Calculated properties

InGaZnO4 (amorphous, low density, 5.53 g/cm³), O atom (bonded to 2 In and 2 Ga; 2.80 Å from the defect) at an O vacancy holding two H (charge 0; as two H on metals; the missing O was bonded to 2 In and 1 Zn; nearest metals In at 2.0 Å, Zn at 2.1 Å, In at 2.1 Å, Zn at 3.6 Å and Zn at 3.6 Å)
functional: r2SCAN meta-GGA
remark: not checked against measurements; a learned potential made the glass; with the core hole its sign may differ
ΔEB(O 1s, initial state) with respect to the pristine-film O average: 0.45 eV
O 1s binding energy shift in the initial-state approximation, relative to the same atom without the defect: -0.15 eV